DFT results

Task: estimate the r2SCAN meta-GGA result for hexagonal intermetallic Ir₂SnPb (No. 187).
Answer: volume per atom 20 Å³/atom

Task: estimate the r2SCAN meta-GGA result for tetragonal SrCaMg₄In₂O₂ (No. 123) (1/1 SL).
Answer: average DOS within approximately ±0.4 eV of the Fermi level 0.295 states/eV per atom

Task: estimate the HSE06 hybrid DFT result for rhombohedral intermetallic Sc₂Os₃Co (No. 166).
Answer: net spin moment 0.2 μB per atom

Q: What does GGA-PBEsol give for orthorhombic La₂ZrTiSiGe (No. 17) (1/1 SL)?
A: The volume per atom is 23 Å³/atom.

Task: estimate the PET-OMAD-S (machine-learned potential) result for LaAlTeSe (Pm) (3 + 3 superlattice).
Answer: volume per atom 26 Å³/atom

Task: estimate the r2SCAN meta-GGA result for rhombohedral CsLaS₂ (cesium lanthanum sulfide) (No. 166).
Answer: volume per atom 33 Å³/atom

Q: What does AM05 give for BaSrHgSn (P4/mmm) (1 + 1 superlattice)?
A: The average DOS within approximately ±0.4 eV of the Fermi level is 0.582 states/eV per atom.

Q: What does BLYP give for monoclinic Re₂AlGaSi₂ (rhenium aluminum gallium silicide) (No. 11) (2/2 SL)?
A: The computed energy band gap is 0.4 eV.

Task: estimate the PET-OMat-S (machine-learned potential) result for tetragonal intermetallic Zr₄Mn₃Rh (No. 123).
Answer: isotropic shear modulus μ (Hill approximation) 49.09 GPa, Hill-averaged Young's modulus 132.0 GPa, elastic stiffness coefficient c11 238.9 GPa, elastic stiffness coefficient c12 94.59 GPa, elastic stiffness coefficient c13 90.66 GPa and elastic stiffness coefficient c33 244.8 GPa

Q: What does revTPSS give for orthorhombic intermetallic RuAl₂ (No. 62) (remark: doubtful: it includes the strain energy of another functional's geometry)?
A: The ΔEf is -0.6 eV atom⁻¹.

Q: What does r2SCAN+SOC give for tetragonal YSiGe (No. 119) (1/1 SL)?
A: The average DOS within approximately ±0.4 eV of the Fermi level is 0.341 states/eV per atom.

Q: What does r2SCAN meta-GGA give for TiSnS4 (Imma) (1 + 1 superlattice)?
A: The conduction-band effective mass is 0.24 m₀.

Task: estimate the LDA (VWN) result for tetragonal intermetallic Pt₄CoNi (No. 129).
Answer: computed energy band gap 0.0 eV

Task: estimate the PET-MAD-S 1.6 (machine-learned potential) result for orthorhombic CuInSeS (No. 25) (1/1 SL).
Answer: ΔEf -0.6 eV atom⁻¹

Q: What does GGA-PBEsol give for TaNbB4 (P6/mmm) (2 + 2 superlattice)?
A: The elastic stiffness coefficient c33 is 465.2 GPa, the elastic stiffness coefficient c44 is 231.1 GPa, the Poisson's ratio (Voigt–Reuss–Hill average) is 0.221, the polycrystalline longitudinal elastic wave velocity vl is 7.836 km/s, the vt (polycrystal) is 4.692 km/s and the θD from elastic constants is 741.4 K.

Q: What does r2SCAN meta-GGA give for Yb2PdPtSb2 (Pmn21) (2 + 2 superlattice)?
A: The average DOS within approximately ±0.4 eV of the Fermi level is 5.450 states/eV per atom, the isotropic shear modulus μ (Hill approximation) is 36.84 GPa, the Hill-averaged Young's modulus is 97.10 GPa, the Poisson's ratio (Voigt–Reuss–Hill average) is 0.318, the polycrystalline longitudinal elastic wave velocity vl is 3.637 km/s and the vt (polycrystal) is 1.880 km/s.